K3Ta2NbO9 [Cmmm], Ti substituting for Nb, 1 in 4 by HSE06 => calculated largest gap near E_F 3.136 eV, calculated electronic gap between occupied and empty levels 0.000 eV, total magnetic moment per cell 1 μB, largest atomic spin magnetic moment 0.046 μB
tetragonal RuPt3(110) surface [P4/mmm], 9.7 Å thick film by PBEsol (remark: doubtful) => average DOS within approximately ±0.2 eV of the Fermi level 1.292 states/eV per atom
orthorhombic Hf3Ni4As4 [Fmm2], neutral missing Hf atom (site 1 of 2), 33-atom supercell by PBEsol+SOC (remark: doubtful) => total magnetic moment per cell 0.210 μB, largest atomic spin magnetic moment 0.025 μB
WMoS3Se [Pm], sheet, 1 layer by rev-vdW-DF2 (remark: doubtful) => effective mass of electrons 0.46 mₑ
Ta5W4Ru [P4/mmm] by HSE06 => calculated energy gap 0.00 eV
orthorhombic BaCu2Al(010) surface [Pmmn], 10.4 Å thick film by PET-MAD-S 1.6 (machine-learned potential) => surface energy per unit area 1.01 J/m2
cubic LaYGaAl [F-43m], neutral missing Al atom, supercell size: 32 atoms, reference: pure elements by r2SCAN+SOC (remark: doubtful: it includes the strain energy of another functional's geometry) => E_form 1.01 eV
LaPt4Ge12 [Im-3] by rev-vdW-DF2 => average DOS within approximately ±0.4 eV of the Fermi level 0.454 states/eV per atom
orthorhombic Rb2LiVS4(010) surface [Fddd], 16.3 Å thick film by LDA => ionization potential (IP) 4.97 eV
tetragonal LiAgCl2 [P-4m2], substitutional S on the Cl site, substituted fraction x = 1/16 by HSE06 => calculated largest gap near E_F 2.157 eV, calculated electronic gap between occupied and empty levels 1.630 eV, total magnetic moment per cell 1 μB, largest atomic spin magnetic moment 0.464 μB
Ba3SrO4 [Amm2] by PBEsol (remark: doubtful: the cell and its end members may not have kept one structure) => enthalpy of mixing ΔH_mix from the P42/mnm end members BaO and SrO 6.646 meV/atom
rhombohedral Te2As2S [R-3m], 2D slab, 3 monolayers by r2SCAN+D3(BJ) => ionization potential (IP) 4.90 eV
tetragonal SrPd4Si2(001) surface [P4_2/mnm], 3.8 Å thick film by HSE06 (remark: doubtful: it includes the strain energy of another functional's geometry) => surface energy per unit area 1.26 J/m2
δ-Pd2Al3, substitutional Li on the Al site (11-fold site), substituted fraction x = 1/18 by HSE12 => average DOS within approximately ±0.4 eV of the Fermi level 0.215 states/eV per atom
tetragonal Al2SiS [I-42d] by MS-PBEl => hole effective mass (harmonic mean over directions) 0.639 mₑ
tetragonal PdPt3S4 [P4_2/m], substitutional P on the S site, substituted fraction x = 1/16 by PBEsol (remark: doubtful) => total magnetic moment per cell 0.209 μB, largest atomic spin magnetic moment 0.039 μB